Calculated properties

When RhCoNaF6 (No. 149) is calculated with r2SCAN+U, the per-atom electron population of the occupied Co(3d) states is 7.1, the occupied Co 3d band center relative to the valence band maximum is -2.53 eV, the per-atom electron population of the occupied Rh(4d) states is 7.1, the occupied Rh 4d band center relative to the valence band maximum is -1.80 eV, the per-atom electron population of the occupied F(2p) states is 5.6 and the occupied F 2p band center relative to the valence band maximum is -4.40 eV.
We ran DFT-r2SCAN on ZnCu3Y3 (No. 12) and found that its per-atom electron population of the occupied Y(4d) states is 2.2, its EF-referenced center of mass of the occupied Y 4d partial DOS is -1.85 eV, its per-atom electron population of the occupied Cu(3d) states is 9.7, its EF-referenced center of mass of the occupied Cu 3d partial DOS is -3.30 eV, its per-atom electron population of the occupied Zn(3d) states is 9.9 and its EF-referenced center of mass of the occupied Zn 3d partial DOS is -7.46 eV.
When ZnAg2Mg3Y3 (No. 189) is calculated with DFT-r2SCAN, the per-atom electron population of the occupied Y(4d) states is 2.3, the EF-referenced center of mass of the occupied Y 4d partial DOS is -1.54 eV, the per-atom electron population of the occupied Ag(4d) states is 9.7, the EF-referenced center of mass of the occupied Ag 4d partial DOS is -5.32 eV, the per-atom electron population of the occupied Zn(3d) states is 10 and the EF-referenced center of mass of the occupied Zn 3d partial DOS is -7.41 eV.
We ran DFT-r2SCAN on AuIrSb4 (No. 14) and found that its per-atom electron population of the occupied Ir(5d) states is 8.1, its EF-referenced center of mass of the occupied Ir 5d partial DOS is -2.84 eV, its per-atom electron population of the occupied Au(5d) states is 9.5, its EF-referenced center of mass of the occupied Au 5d partial DOS is -5.34 eV, its per-atom electron population of the occupied Sb(5s) states is 1.7 and its EF-referenced center of mass of the occupied Sb 5s partial DOS is -9.34 eV.
When C20H14Cl2 (No. 14) is calculated with r2SCAN+rVV10, the per-atom electron population of the occupied C(2p) states is 3.1, the per-atom electron population of the occupied H(1s) states is 0.7, the occupied H 1s band center relative to the valence band maximum is -5.84 eV, the per-atom electron population of the occupied Cl(3p) states is 5.1 and the occupied Cl 3p band center relative to the valence band maximum is -3.89 eV.
We ran DFT-r2SCAN on Cd2Sb2O7 (Imma) and found that its per-atom electron population of the occupied O(2p) states is 5.1 and its occupied O 2p band center relative to the valence band maximum is -2.59 eV.
We ran DFT-r2SCAN on OsCr5 (No. 123) and found that its per-atom electron population of the occupied Cr(3d) states is 5.0, its EF-referenced center of mass of the occupied Cr 3d partial DOS is -2.86 eV, its per-atom electron population of the occupied Os(5d) states is 6.9 and its EF-referenced center of mass of the occupied Os 5d partial DOS is -3.62 eV.
We ran r2SCAN+rVV10 on ZnSb2F12 (P-1) and found that its per-atom electron population of the occupied F(2p) states is 5.6 and its occupied F 2p band center relative to the valence band maximum is -1.66 eV.
We ran DFT-r2SCAN on Cu2Al2TeS3 (C2) and found that its per-atom electron population of the occupied Cu(3d) states is 9.8, its occupied Cu 3d band center relative to the valence band maximum is -1.68 eV, its per-atom electron population of the occupied Al(3p) states is 1.7, its per-atom electron population of the occupied Te(5s) states is 1.7, its occupied Te 5s band center relative to the valence band maximum is -11.52 eV and its per-atom electron population of the occupied Te(5p) states is 4.6.
We ran DFT-r2SCAN on MoNa2Te4O12 (No. 15) and found that its per-atom electron population of the occupied Mo(4d) states is 3.4, its occupied Mo 4d band center relative to the valence band maximum is -4.48 eV, its per-atom electron population of the occupied Te(5s) states is 1.4, its occupied Te 5s band center relative to the valence band maximum is -8.09 eV, its per-atom electron population of the occupied Te(5p) states is 1.9 and its occupied Te 5p band center relative to the valence band maximum is -4.30 eV.
When Sn2AlBa2F11 (No. 145) is calculated with DFT-r2SCAN, the per-atom electron population of the occupied Ba(5p) states is 5.9, the occupied Ba 5p band center relative to the valence band maximum is -10.77 eV, the per-atom electron population of the occupied Al(3p) states is 0.5, the occupied Al 3p band center relative to the valence band maximum is -4.99 eV, the per-atom electron population of the occupied Sn(5s) states is 1.7 and the occupied Sn 5s band center relative to the valence band maximum is -2.98 eV.
We ran DFT-r2SCAN on ZnBa2Ge2 (No. 12) and found that its per-atom electron population of the occupied Ge(4p) states is 3.8 and its EF-referenced center of mass of the occupied Ge 4p partial DOS is -2.06 eV.
We ran DFT-r2SCAN on Mg7Sr3Ge4 (No. 12) and found that its per-atom electron population of the occupied Ge(4s) states is 1.7, its EF-referenced center of mass of the occupied Ge 4s partial DOS is -8.27 eV, its per-atom electron population of the occupied Ge(4p) states is 4.4 and its EF-referenced center of mass of the occupied Ge 4p partial DOS is -2.04 eV.
We ran DFT-r2SCAN on TiHfSbP (No. 164) and found that its per-atom electron population of the occupied Hf(5d) states is 3.2, its EF-referenced center of mass of the occupied Hf 5d partial DOS is -3.18 eV, its per-atom electron population of the occupied Ti(3d) states is 3.0, its EF-referenced center of mass of the occupied Ti 3d partial DOS is -2.22 eV, its per-atom electron population of the occupied Sb(5s) states is 1.5 and its EF-referenced center of mass of the occupied Sb 5s partial DOS is -9.85 eV.
We ran DFT-r2SCAN on Zn9Ru2Ca3 (No. 71) and found that its per-atom electron population of the occupied Ru(4d) states is 8.1, its EF-referenced center of mass of the occupied Ru 4d partial DOS is -1.76 eV, its per-atom electron population of the occupied Zn(3d) states is 10 and its EF-referenced center of mass of the occupied Zn 3d partial DOS is -7.38 eV.
We ran DFT-r2SCAN on SnAlGa6 (No. 123) and found that its per-atom electron population of the occupied Ga(4s) states is 1.3, its EF-referenced center of mass of the occupied Ga 4s partial DOS is -5.27 eV, its per-atom electron population of the occupied Ga(4p) states is 1.8, its EF-referenced center of mass of the occupied Ga 4p partial DOS is -4.28 eV, its per-atom electron population of the occupied Al(3p) states is 1.8 and its EF-referenced center of mass of the occupied Al 3p partial DOS is -4.84 eV.
When Sr2Pd4In3Sb (P-4m2) is calculated with DFT-r2SCAN, the per-atom electron population of the occupied Sb(5s) states is 1.6, the EF-referenced center of mass of the occupied Sb 5s partial DOS is -9.72 eV, the per-atom electron population of the occupied Sb(5p) states is 3.6 and the EF-referenced center of mass of the occupied Sb 5p partial DOS is -3.23 eV.
When GaZn4Pd3La2 (No. 115) is calculated with DFT-r2SCAN, the per-atom electron population of the occupied Zn(3d) states is 10, the EF-referenced center of mass of the occupied Zn 3d partial DOS is -7.38 eV, the per-atom electron population of the occupied Ga(4s) states is 1.4, the EF-referenced center of mass of the occupied Ga 4s partial DOS is -6.33 eV, the per-atom electron population of the occupied Ga(4p) states is 2.8 and the EF-referenced center of mass of the occupied Ga 4p partial DOS is -2.61 eV.
When TiHfK2O5 (No. 36) is calculated with DFT-r2SCAN, the per-atom electron population of the occupied O(2p) states is 5.0 and the occupied O 2p band center relative to the valence band maximum is -1.73 eV.
When CoV3Zr2 (No. 166) is calculated with DFT-r2SCAN, the per-atom electron population of the occupied Zr(4d) states is 3.2, the EF-referenced center of mass of the occupied Zr 4d partial DOS is -1.59 eV, the per-atom electron population of the occupied V(3d) states is 3.9, the EF-referenced center of mass of the occupied V 3d partial DOS is -1.37 eV, the per-atom electron population of the occupied Co(3d) states is 7.8 and the EF-referenced center of mass of the occupied Co 3d partial DOS is -2.07 eV.
We ran r2SCAN+rVV10 on AgPd4Te8 (F-43m) and found that its per-atom electron population of the occupied Te(5p) states is 4.2 and its EF-referenced center of mass of the occupied Te 5p partial DOS is -3.28 eV.
We ran DFT-r2SCAN on GaRu6Ti5 (No. 71) and found that its per-atom electron population of the occupied Ti(3d) states is 2.7, its EF-referenced center of mass of the occupied Ti 3d partial DOS is -2.42 eV, its per-atom electron population of the occupied Ru(4d) states is 7.4, its EF-referenced center of mass of the occupied Ru 4d partial DOS is -2.56 eV, its per-atom electron population of the occupied Ga(4s) states is 1.1 and its EF-referenced center of mass of the occupied Ga 4s partial DOS is -7.26 eV.
When Bi2MgCaNa2 (No. 26) is calculated with r2SCAN+rVV10, the per-atom electron population of the occupied Bi(6s) states is 1.8, the occupied Bi 6s band center relative to the valence band maximum is -10.32 eV, the per-atom electron population of the occupied Bi(6p) states is 4.8 and the occupied Bi 6p band center relative to the valence band maximum is -1.71 eV.
We ran DFT-r2SCAN on Sn3PdY (No. 107) and found that its per-atom electron population of the occupied Y(4d) states is 2.0, its EF-referenced center of mass of the occupied Y 4d partial DOS is -2.55 eV, its per-atom electron population of the occupied Pd(4d) states is 9.3, its EF-referenced center of mass of the occupied Pd 4d partial DOS is -4.16 eV, its per-atom electron population of the occupied Sn(5s) states is 1.5 and its EF-referenced center of mass of the occupied Sn 5s partial DOS is -7.61 eV.